Simulation summary

Within DFT-r2SCAN, an O atom (bonded to 1 In, 1 Ga and 1 Zn; 2.71 Å from the defect) at an O vacancy holding two H (charge 0; as two H on metals; the missing O was bonded to 3 In and 1 Zn; nearest metals Zn at 2.1 Å, In at 2.2 Å, In at 2.3 Å, In at 2.5 Å and Zn at 3.1 Å) in amorphous In-Ga-Zn-O (In:Ga:Zn = 4:2:3) (remark: such values missed their lab check; a learned potential made the glass; the sign means little, as η is near 1) is found to have an oxygen-17 quadrupolar coupling C_Q of -4.75 MHz and a ηQ of 0.97.
Within HSE06 on r2SCAN geometries, an O atom (bonded to 2 Ga and 1 Zn; 3.63 Å from the defect) at interstitial H (charge -1; as a hydroxyl; nearest metals Zn at 2.4 Å, Zn at 2.5 Å, Zn at 2.6 Å, In at 2.6 Å and Ga at 2.8 Å) in a-InGaZnO₄ (remark: such values missed their lab check; a learned potential made the glass; it may ionize in a larger cell; metals trap two of the electrons, and in HSE06 such forms are almost never as stable as charge +1) is found to have an oxygen-17 quadrupolar coupling C_Q of 4.52 MHz.
Within LAK on r2SCAN geometries, an O atom (bonded to 3 Ga; 2.85 Å from the defect) at an O vacancy (charge +2; the missing O was bonded to 3 Ga; nearest metals Ga at 2.0 Å, Ga at 2.1 Å, Ga at 2.5 Å, In at 3.0 Å and Ga at 3.3 Å) in amorphous indium gallium oxide with an atomic In:Ga ratio of 1:5 (remark: such values missed their lab check; a learned potential made the glass) is found to have an oxygen-17 quadrupolar coupling C_Q of 5.40 MHz.
An O atom (bonded to 4 In at 2.06 to 2.32 Å) in amorphous In2O3 (defect-free, quenched sample 3) was studied in DFT-r2SCAN (remark: such values missed their lab check; a learned potential made the glass), where its oxygen-17 quadrupolar coupling C_Q equals -1.47 MHz and its ηQ equals 0.56.
Within HSE06 on r2SCAN geometries, an O atom (bonded to 3 In; 3.71 Å from the defect) at interstitial H (charge -1; as a hydroxyl; nearest metals In at 2.4 Å, In at 2.6 Å, In at 2.6 Å, In at 2.9 Å and In at 3.0 Å) in amorphous indium zinc oxide with an atomic In:Zn ratio of 5:1 (remark: such values missed their lab check; a learned potential made the glass; it may ionize in a larger cell; metals trap two of the electrons, and in HSE06 such forms are almost never as stable as charge +1; includes a lasting rearrangement of the glass) is found to have an oxygen-17 quadrupolar coupling C_Q of 5.74 MHz.
Within HSE06 on r2SCAN geometries, an O atom (bonded to 1 In, 1 Ga and 2 Zn at 2.01 to 2.21 Å) in amorphous In-Ga-Zn-O (In:Ga:Zn = 1:3:6) (defect-free quenched configuration #4) (remark: such values missed their lab check; a learned potential made the glass) is found to have an oxygen-17 quadrupolar coupling C_Q of -2.37 MHz.
Within HSE06 on r2SCAN geometries, an O atom (bonded to 3 Ga; 3.83 Å from the defect) at interstitial H (charge +1; as a hydroxyl; nearest metals Ga at 2.3 Å, Ga at 2.4 Å, Ga at 2.4 Å, Ga at 2.8 Å and Ga at 3.0 Å) in a-Ga₂O₃ (remark: such values missed their lab check; a learned potential made the glass) is found to have an oxygen-17 quadrupolar coupling C_Q of 5.41 MHz.
An O atom (bonded to 2 Ga and 1 Zn; 3.09 Å from the defect) at an O vacancy holding one H (charge +1; as H on metal; the missing O was bonded to 2 Ga and 2 Zn; nearest metals Ga at 1.8 Å, Zn at 2.1 Å, Ga at 2.4 Å, Zn at 2.6 Å and Ga at 3.4 Å) in amorphous gallium zinc oxide with an atomic Ga:Zn ratio of 2:1 was studied in LAK on r2SCAN geometries (remark: such values missed their lab check; a learned potential made the glass), where its oxygen-17 quadrupolar coupling C_Q equals 4.93 MHz.
An O atom (bonded to 1 Ga and 2 Zn; 2.92 Å from the defect) at interstitial H (charge -1; as H on metal; nearest metals Zn at 1.7 Å, In at 1.8 Å, Zn at 2.6 Å, Ga at 3.2 Å and Zn at 3.2 Å) in amorphous In-Ga-Zn-O (In:Ga:Zn = 1:1:4) was studied in LAK on r2SCAN geometries (remark: such values missed their lab check; a learned potential made the glass; usually not the lowest form at this charge), where its oxygen-17 quadrupolar coupling C_Q equals 4.90 MHz.
An O atom (bonded to 1 In and 2 Ga; 2.79 Å from the defect) at an O vacancy holding two H (charge +2; as one H on metal and a hydroxyl; the missing O was bonded to 1 In and 2 Ga; nearest metals Ga at 1.8 Å, Ga at 1.9 Å, In at 2.4 Å, Ga at 3.4 Å and In at 3.8 Å) in amorphous indium gallium oxide with an atomic In:Ga ratio of 1:1 was studied in LAK on r2SCAN geometries (remark: such values missed their lab check; a learned potential made the glass), where its oxygen-17 quadrupolar coupling C_Q equals 4.62 MHz.
Within LAK on r2SCAN geometries, an O atom (bonded to 3 In and 1 Ga; 3.76 Å from the defect) at an O vacancy (charge +2; the missing O was bonded to 1 In and 2 Ga; nearest metals Ga at 2.1 Å, In at 2.4 Å, Ga at 2.6 Å, In at 3.3 Å and In at 3.3 Å) in amorphous indium gallium oxide with an atomic In:Ga ratio of 2:1 (remark: such values missed their lab check; a learned potential made the glass) is found to have an oxygen-17 quadrupolar coupling C_Q of -1.79 MHz.
Within r2SCAN with semicore states, an O atom (bonded to 3 In and 1 Zn at 1.98 to 2.24 Å) in amorphous In-Ga-Zn-O (In:Ga:Zn = 2:2:1) (defect-free quenched configuration #1) (remark: such values missed their lab check; a learned potential made the glass; the sign means little, as η is near 1) is found to have an oxygen-17 quadrupolar coupling C_Q of -1.56 MHz.
An O atom (bonded to 2 In and 1 Zn at 1.94 to 2.10 Å) in amorphous indium zinc oxide with an atomic In:Zn ratio of 1:2 (defect-free quenched configuration #2) was studied in DFT-r2SCAN (remark: such values missed their lab check; a learned potential made the glass), where its oxygen-17 quadrupolar coupling C_Q equals -3.78 MHz and its ηQ equals 0.74.
An O atom (bonded to 2 Ga and 1 Zn at 1.85 to 1.92 Å) (the highest in coupling of 3 such) in amorphous In-Ga-Zn-O (In:Ga:Zn = 1:3:2) (defect-free quenched configuration #7) was studied in HSE06 on r2SCAN geometries (remark: such values missed their lab check; a learned potential made the glass), where its oxygen-17 quadrupolar coupling C_Q equals 5.89 MHz.
Within LAK on r2SCAN geometries, an O atom (neighbours Zn at 1.90 Å (which has 4 O), Zn at 2.01 Å (4 O), In at 2.17 Å (5 O), In at 2.25 Å (5 O); 2.56 Å from the defect) at an O vacancy holding two H (charge 0; as two H on metals; the missing O was bonded to 1 In, 1 Ga and 2 Zn; nearest metals In at 1.9 Å, Ga at 2.0 Å, Zn at 2.1 Å, Zn at 2.2 Å and Zn at 3.6 Å) in amorphous In-Ga-Zn-O (In:Ga:Zn = 2:1:1) (remark: such values missed their lab check; a learned potential made the glass) is found to have an oxygen-17 quadrupolar coupling C_Q of 3.36 MHz and a ηQ of 0.24.
An O atom (bonded to 3 In; 3.13 Å from the defect) at an O vacancy holding two H (charge 0; as two H on metals; the missing O was bonded to 3 In and 1 Ga; nearest metals In at 2.2 Å, In at 2.2 Å, In at 2.2 Å, Ga at 2.3 Å and In at 3.1 Å) in amorphous In-Ga-Zn-O (In:Ga:Zn = 4:1:1) was studied in LAK on r2SCAN geometries (remark: such values missed their lab check; a learned potential made the glass), where its oxygen-17 quadrupolar coupling C_Q equals 5.16 MHz.
An O atom (bonded to 1 Ga and 2 Zn; 2.84 Å from the defect) at interstitial H (charge -1; as H on metal; nearest metals Ga at 1.6 Å, Zn at 2.0 Å, Zn at 2.8 Å, Zn at 2.9 Å and Zn at 3.1 Å) in amorphous gallium zinc oxide with an atomic Ga:Zn ratio of 1:5 was studied in DFT-r2SCAN (remark: such values missed their lab check; a learned potential made the glass; usually not the lowest form at this charge; includes a lasting rearrangement of the glass), where its oxygen-17 quadrupolar coupling C_Q equals 3.28 MHz and its ηQ equals 0.35.
Within LAK on r2SCAN geometries, an O atom (bonded to 3 In; 2.96 Å from the defect) at an O vacancy holding one H (charge -1; as H on metal; the missing O was bonded to 3 In; nearest metals In at 2.1 Å, In at 2.2 Å, In at 2.4 Å, Ga at 2.9 Å and In at 3.5 Å) in amorphous In-Ga-Zn-O (In:Ga:Zn = 10:1:1) (remark: such values missed their lab check; a learned potential made the glass; it may ionize in a larger cell; metals trap two of the electrons, and in HSE06 such forms are almost never as stable as charge +1; includes a lasting rearrangement of the glass) is found to have an oxygen-17 quadrupolar coupling C_Q of 5.25 MHz.
Within HSE06 on r2SCAN geometries, an O atom (bonded to 2 In and 1 Ga at 1.85 to 2.26 Å) in amorphous In-Ga-Zn-O (In:Ga:Zn = 5:1:6) (defect-free quenched configuration #3) (remark: such values missed their lab check; a learned potential made the glass) is found to have an oxygen-17 quadrupolar coupling C_Q of -5.09 MHz.
Within DFT-r2SCAN, an O atom (bonded to 1 Ga and 2 Zn; 3.96 Å from the defect) at an O vacancy holding one H (charge +1; as H on metal; the missing O was bonded to 1 In, 1 Ga and 2 Zn; nearest metals In at 2.0 Å, Zn at 2.3 Å, Zn at 2.4 Å, Ga at 2.7 Å and Zn at 3.5 Å) in amorphous In-Ga-Zn-O (In:Ga:Zn = 1:1:2) (remark: such values missed their lab check; a learned potential made the glass; includes a lasting rearrangement of the glass) is found to have an oxygen-17 quadrupolar coupling C_Q of 4.85 MHz and a ηQ of 0.34.
An O atom (bonded to 1 In, 2 Ga and 1 Zn at 1.85 to 2.19 Å) in amorphous In-Ga-Zn-O (In:Ga:Zn = 1:2:1) (defect-free quenched configuration #2) was studied in LAK on r2SCAN geometries (remark: such values missed their lab check; a learned potential made the glass; the sign means little, as η is near 1), where its oxygen-17 quadrupolar coupling C_Q equals 2.87 MHz.
An O atom (bonded to 1 In, 1 Ga and 2 Zn; 3.65 Å from the defect) at interstitial H (charge +1; as a hydroxyl; nearest metals In at 2.6 Å, In at 2.7 Å, In at 2.7 Å, Zn at 2.9 Å and Ga at 3.0 Å) in amorphous In-Ga-Zn oxide (In:Ga:Zn = 3:1:2) was studied in DFT-r2SCAN (remark: such values missed their lab check; a learned potential made the glass; the structure isn't a minimum in HSE06), where its oxygen-17 quadrupolar coupling C_Q equals 3.55 MHz and its ηQ equals 0.73.
An O atom (bonded to 2 In and 1 Ga; 3.21 Å from the defect) at an O vacancy (charge +2; the missing O was bonded to 2 In and 1 Ga; nearest metals In at 2.1 Å, Ga at 2.4 Å, In at 2.8 Å, In at 3.1 Å and In at 3.5 Å) in amorphous indium gallium oxide with an atomic In:Ga ratio of 3:1 was studied in DFT-r2SCAN (remark: such values missed their lab check; a learned potential made the glass; includes a lasting rearrangement of the glass), where its oxygen-17 quadrupolar coupling C_Q equals 5.73 MHz and its ηQ equals 0.18.
An O atom (bonded to 1 In and 3 Zn; 3.77 Å from the defect) at interstitial H (charge +1; as a hydroxyl; nearest metals Zn at 2.4 Å, Zn at 2.5 Å, In at 2.8 Å, Ga at 3.0 Å and In at 3.1 Å) in amorphous In-Ga-Zn oxide (In:Ga:Zn = 2:1:2) was studied in DFT-r2SCAN (remark: such values missed their lab check; a learned potential made the glass), where its oxygen-17 quadrupolar coupling C_Q equals 2.10 MHz and its ηQ equals 0.79.
Within DFT-r2SCAN, an O atom (bonded to 2 In and 2 Zn; 3.20 Å from the defect) at an O vacancy holding two H (charge 0; as two H on metals; the missing O was bonded to 3 In and 1 Zn; nearest metals In at 2.0 Å, In at 2.5 Å, Zn at 2.5 Å, In at 2.7 Å and In at 2.8 Å) in amorphous In-Ga-Zn-O (In:Ga:Zn = 5:1:3) (remark: such values missed their lab check; a learned potential made the glass; includes a lasting rearrangement of the glass) is found to have an oxygen-17 quadrupolar coupling C_Q of 2.44 MHz and a ηQ of 0.33.